Calculated properties

In3AlO6 (R3) (+1.5% biaxial strain in the (11-20) plane, other dimensions held) was studied in r²SCAN, where its energy relative to the unstrained cell equals 5.733 meV/atom and its mean in-plane stress, positive in tension equals 5.712 GPa. A nanosheet of ordered Hf$_{0.5}$Ti$_{0.5}$S$_{3}$ (in-plane ε$_{xx}$ = ε$_{yy}$ = +1%) was studied in PET-MAD-S 1.6 (machine-learned potential), where its energy relative to the unstrained cell equals 1.658 meV/atom and its mean in-plane stress, positive in tension equals 1.165 N/m. Within MACE-MPA-0 (machine-learned potential), Nb$_{6}$CN$_{2}$ (#164) (biaxially strained by -3% in the (0001) plane, cell otherwise fixed) is found to have an energy relative to the unstrained cell of 48.95 meV/atom and a mean in-plane stress, positive in tension of -20.83 GPa. ordered W$_{0.75}$Mo$_{0.25}$S$_{2}$ (#187) ([1-100] axis strained by +1%, remaining dimensions unchanged) was studied in GFN1-xTB (tight binding), where its energy relative to the unstrained cell equals 1.000 meV/atom and its uniaxial stress, positive in tension equals 1.848 GPa. SnSi3 (P-4m2) (-3% biaxial strain in the (001) plane) was studied in GFN1-xTB (tight binding), where its energy relative to the unstrained cell equals 14.76 meV/atom and its mean in-plane stress, positive in tension equals -3.359 GPa. Within LCBOP (force field), a sheet of C (+2% uniaxial strain in its plane, at right angles to a shortest lattice vector) is found to have an energy relative to the unstrained cell of 9.882 meV/atom and a uniaxial stress, positive in tension of 5.961 N/m. MgZnO2 (P4/mmm) (-0.75% biaxial strain in the (001) plane) was studied in PET-OMAD-S (machine-learned potential), where its energy relative to the unstrained cell equals 1.091 meV/atom and its mean in-plane stress, positive in tension equals -2.391 GPa. Within GGA-PBEsol, PbSnSeTe (#123) (under biaxial strain of -1% in the (001) plane) is found to have an energy relative to the unstrained cell of 2.951 meV/atom and a mean in-plane stress, positive in tension of -1.489 GPa. CaMg$_{2}$Bi$_{2}$ (#164) (-1% axial strain in the [1-100] direction) was studied in PET-OMat-S (machine-learned potential), where its energy relative to the unstrained cell equals 0.517 meV/atom and its uniaxial stress, positive in tension equals -0.528 GPa. Within PBE+D3(BJ), 2H-PbI$_{2}$ (under biaxial strain of -2.25% in the (0001) plane) is found to have an energy relative to the unstrained cell of 3.651 meV/atom and a mean in-plane stress, positive in tension of -0.637 GPa. Within PET-OMat-S (machine-learned potential), ordered HgS$_{0.4}$Se$_{0.4}$Te$_{0.2}$ (#44) (shear strain of +1.5% between the [010] and [100] directions) is found to have an energy relative to the unstrained cell of 0.188 meV/atom and a shear stress of 0.127 GPa. Zn2SSe (P-4m2) (+0.75% biaxial strain in the (001) plane) was studied in PET-OMat-S (machine-learned potential), where its energy relative to the unstrained cell equals 0.632 meV/atom and its mean in-plane stress, positive in tension equals 0.619 GPa. ordered AuBr$_{0.5}$I$_{0.5}$ (#38) (under biaxial strain of +1% in the (010) plane) was studied in PBE+D3 (remark: doubtful: it includes the strain energy of another functional's geometry), where its energy relative to the unstrained cell equals 1.766 meV/atom. ordered Mg$_{0.2}$Zn$_{0.8}$O (#160) (biaxially strained by +3% in the (0001) plane, cell otherwise fixed) was studied in MACE-MPA-0 (machine-learned potential), where its energy relative to the unstrained cell equals 19.09 meV/atom and its mean in-plane stress, positive in tension equals 7.649 GPa. A nanosheet of MoS$_{2}$ (uniaxial strain ε$_{yy}$ = +0.8%, y in-plane and ⊥ shortest lattice vector) was studied in GGA-PBE, where its energy relative to the unstrained cell equals 0.623 meV/atom and its uniaxial stress, positive in tension equals 0.975 N/m. γ-CuBr (F-43m) (+2% uniaxial strain along [111]) was studied in PET-OMAD-S (machine-learned potential), where its energy relative to the unstrained cell equals 1.186 meV/atom and its uniaxial stress, positive in tension equals 0.874 GPa. Y3AlO6 (R3) (+1.6% biaxial strain in the (0001) plane) was studied in CHGNet 0.3.0 (machine-learned potential), where its energy relative to the unstrained cell equals 5.677 meV/atom and its mean in-plane stress, positive in tension equals 4.445 GPa. ordered Ga$_{2.5}$Al$_{0.5}$N$_{2}$As (#156) (shear strain of +2.25% between the [0001] and [1-100] directions) was studied in r²SCAN, where its energy relative to the unstrained cell equals 1.267 meV/atom and its shear stress equals 1.236 GPa. ordered SrHf$_{0.5}$Ti$_{0.5}$O$_{3}$ (#38) (under biaxial strain of +1.5% in the (001) plane) was studied in PET-OMat-S+D3(BJ) (machine-learned potential), where its energy relative to the unstrained cell equals 5.643 meV/atom and its mean in-plane stress, positive in tension equals 4.480 GPa. ordered Ge$_{0.5}$Si$_{1.5}$C$_{3}$ (#8) (under biaxial strain of -2.4% in the (010) plane) was studied in r²SCAN (remark: doubtful), where its energy relative to the unstrained cell equals 18.45 meV/atom. Within SevenNet-0 (machine-learned potential), Mn$_{3}$RhN (#221) (under biaxial strain of +1.2% in the (001) plane) is found to have an energy relative to the unstrained cell of 1.460 meV/atom and a mean in-plane stress, positive in tension of 1.758 GPa. Within PET-OMat-S (machine-learned potential), R-Nb2O5 (C2/m) (+1% uniaxial strain along [100]) is found to have an energy relative to the unstrained cell of 0.730 meV/atom and a uniaxial stress, positive in tension of 1.593 GPa. Si$_{2}$CGe (#25) (shear strain of +4.5% between the [100] and [001] directions) was studied in PET-MAD-S 1.6 (machine-learned potential), where its energy relative to the unstrained cell equals 10.40 meV/atom and its shear stress equals 4.713 GPa. Within PET-OMat-S (machine-learned potential), Co$_{3}$ZnF$_{8}$ (#10) (+3% axial strain in the [010] direction) is found to have an energy relative to the unstrained cell of 3.847 meV/atom and a uniaxial stress, positive in tension of 3.360 GPa.